Calculated properties

Crystal & Symmetry & Method & Remark & ΔH_f [eV atom⁻¹] \\
\hline
ZrTi7Si8 & Pmmm, no. 47 & LDA & doubtful: it includes the strain energy of another functional's geometry & -0.62 \\
Ge2SnTiO6 & P4mm, no. 99 & GGA-PBEsol & - & -1.76 \\